Simulation summary

cluster of 6 niobium atoms on an octahedrally coordinated (1T) PtSe₂ monolayer, lowest-lying isomer found, unreacted with the support by r2SCAN+rVV10 (remark: this method missed its lab check; a much lower form may have been missed; a larger cell may hold a lower, longer shape; rests on an intact structure that is metastable against reacting with the surface; the flat form isn't level) → formation energy per metal atom (reference: bulk metal) 2.04 eV, cohesive energy per atom of the adsorbed cluster, including its bonding to the surface, vs. free atoms (positive = bound) 4.72 eV, energy to split into supported clusters of 3 and 3 atoms 2.34 eV
bilayer of ZrSSe (Se-Zr-S from the bottom) on GaSe sliding from AbbA BaC to AbbA CbA stacking, stacking written from the bottom layer up, anion sites capitalized, lattice mismatch fully accommodated by strain by DFT-LDA (remark: not checked against measurements; the LDA lacks long-range dispersion) → interlayer binding energy (in AbbA CbA stacking) 12.26 meV/Å²
2H-AlN, germanium at the aluminum position paired with a missing aluminum atom, charge 0, spin 1, about C1 symmetry, nucleus: Al with 4 N at 1.87 to 1.92 Å, 4.59 Å from the atom with the most spin by r2SCAN on HSE06 geometries (remark: the isotropic part lacks core polarization) → isotropic ²⁷Al HFCC -13.5 MHz, b(²⁷Al) = (A∥ − A_iso)/2 0.33 MHz
InGaZnO4 (P2/m), Si on Ga's site next to a vacancy of Ga, with its cations ordered, net spin 1 μB at charge +1 and 0 μB at charge 0 by HISS (remark: one charge is never the lowest (negative U); such values missed their lab check) → structural relaxation energy of the q = +1 state from the atomic positions of the q = 0 state 1.58 eV, Huang–Rhys factor in charge state +1, starting from the geometry of charge state 0 45, accepting-mode phonon energy ħΩ for charge state +1, along the +1/0 configuration coordinate 32 meV, structural relaxation energy of the q = 0 state from the atomic positions of the q = +1 state 1.69 eV, Huang–Rhys factor in charge state 0, starting from the geometry of charge state +1 46, accepting-mode phonon energy ħΩ for charge state 0, along the +1/0 configuration coordinate 34 meV
amorphous 2:1:3 indium-gallium-zinc oxide, Zn atom (bonded to 4 O; 2.70 Å from the defect) at an O vacancy holding two H (charge 0; as two H on metals; the missing O was bonded to 3 In and 1 Zn; nearest metals In at 2.0 Å, In at 2.1 Å, Zn at 2.5 Å, In at 2.6 Å and Zn at 3.2 Å) by r²SCAN (remark: such values missed their lab check; a learned potential made the glass; the sign means little, as η is near 1) → QCC C_Q for Zn-67 21.3 MHz, quadrupolar asymmetry 0.95
atomic oxygen on Pt(111), adsorbate density 10.6 O nm⁻² (5/cell), lowest-energy position of the weakest-bound atom, remaining adsorbates on the surface by rev-vdW-DF2 (remark: the layer reconstructs the surface, and other reconstructions may be lower) → O local vibrational mode (LVM) frequency, lowest of three, host frozen 349 cm-1, middle of the three vibrational frequencies of O (host atoms fixed) 411 cm-1, highest of the three vibrational frequencies of O (host atoms fixed) 619 cm-1
bare molybdenum (110) substrate, band of the rock of CH3 bonded to three Mo (the higher in wavenumber of 2 such; one mode per cell) at the reacting site after the step GaMe3 → GaMe2* + Me*, computational cell 1.1 nm² in area by rev-vdW-DF2 (remark: not checked against measurements; the product may have lower forms) → out-of-plane IR intensity per cell 0.0 km/mol
amorphous Ga-Zn oxide (Ga:Zn = 5:1), O atom (bonded to 3 Ga; 2.98 Å from the defect) at an O vacancy (charge +2; the missing O was bonded to 3 Ga; nearest metals Ga at 2.2 Å, Ga at 2.5 Å, Ga at 2.6 Å, Ga at 3.1 Å and Zn at 3.1 Å) by r²SCAN (remark: such values missed their lab check; a learned potential made the glass) → oxygen-17 quadrupolar coupling C_Q 6.13 MHz, quadrupolar asymmetry 0.57
bare Rh(111), band of the C-H stretch of CH bonded to two C and Co (5 modes per cell) at the reacting site after the step CoCp(CO)2 → Co(C5H5)(CO)* + CO*, 1.0 nm² cell by GGA-PBEsol (remark: not checked against measurements; the product may have lower forms) → out-of-plane IR intensity per cell 0.2 km/mol
Ru (No. 194), pair of substitutional tantalum (replacing ruthenium) and interstitial nitrogen atoms, 96-site supercell, pair separation 2.05 Å, 4 common host neighbors, N coordinated by 5 Ru by r²SCAN → V_rel(pair) − ΣV_rel(isolated defects) -0.3 Å^3, largest shift in position of any host atom 0.15 Å, partial charge on tantalum from Bader analysis 1.48 e, minimum Ta-Ru distance 2.61 Å, off-centre shift of tantalum relative to its lattice site 0.12 Å, partial charge on nitrogen from Bader analysis -1.20 e
the first intermediate in the aqueous cleavage of the Si-O bond of Si(OH)3-OSi(OH)3 (a cluster model of SiO2) by H3PO4, 1 further explicit water, etchant at 1 mol/L, associative path; at this point: adduct by ωB97M-V/SMD//B3LYP-D4 → Wiberg bond index (WBI) for the Si-O bond to the departing group 0.68, intrinsic atomic orbital (IAO) charge on the Si center 1.90 e, intrinsic atomic orbital (IAO) charge of the departing oxygen -1.02 e
non-crystalline Ga-Zn oxide of metal composition Ga:Zn = 2:1, O atom (bonded to 2 Ga and 1 Zn; 3.23 Å from the defect) at interstitial H (charge -1; as H on metal; nearest metals Ga at 1.6 Å, Ga at 2.5 Å, Zn at 2.6 Å, Ga at 2.9 Å and Ga at 3.1 Å) by r²SCAN (remark: such values missed their lab check; a learned potential made the glass; usually not the lowest form at this charge) → oxygen-17 quadrupolar coupling C_Q -2.26 MHz, quadrupolar asymmetry 0.74
the reaction Al(N(CH3)2)2(iPr-amd)* → Al(N(CH3)2)2* + iPr-amd* on Al-terminated NiAl(100), iPr-amd: N,N'-diisopropylacetamidinate by optB88-vdW//rev-vdW-DF2 (remark: the same calculation in rev-vdW-DF2 missed its lab check) → Ea from the adsorbed reactant 0.70 eV, Ea,app (from the gas-phase reactant) -2.45 eV
Cl interstitial in 1:4:1 (In:Ga:Zn) amorphous In-Ga-Zn oxide, site where it sits as a chloride ion in charge state -1, Cl bonded to two Zn atoms at 2.24 and 2.50 Å, EF at the CBM, relative to ½Cl₂ by r²SCAN (remark: a learned potential made the glass; not checked against measurements; one site in one model) → formation energy in charge state -1 -1.78 eV
ZrHfO₄ (No. 7), yttrium at the zirconium position paired with a missing oxygen atom, polar orthorhombic phase, Hf and Zr in alternate (001) planes, charge 0, spin 1/2, on the O site with 1 Hf and 2 Zr at a mean 2.11 Å, about C1 symmetry, nucleus: Hf with 7 O at 2.04 to 2.27 Å, 3.52 Å from the atom with the most spin by HSE (remark: the isotropic part lacks core polarization) → A_iso(¹⁷⁷Hf) 18.8 MHz, axial part (A∥ − A_iso)/2 of the ¹⁷⁷Hf hyperfine tensor 0.60 MHz
Si (Fd-3m) with Se on 0.781% of the Si sites (3.9×10²⁰ cm⁻³), periodic array of neutral dopants, at the undoped r2SCAN lattice, no spin-orbit coupling by HSE06 on r2SCAN geometries (remark: not checked against measurements; its carriers are neither clearly free nor bound) → calculated doped-supercell band gap (filled to empty bands, sampled k-points) 0.157 eV